Calculated properties

Calculations on gaseous TeH(NCO) (name: hydrido(isocyanato)tellurium) with r²SCAN-D4//ωB97X-D3(BJ) (remark: not checked against measurements) yield a vertical ionization energy of 8.66 eV, an IE_ad of 8.59 eV, a vertical electron affinity EA_v of 0.59 eV, an adiabatic EA of 1.73 eV and a vertical detachment energy of the anion of 2.88 eV.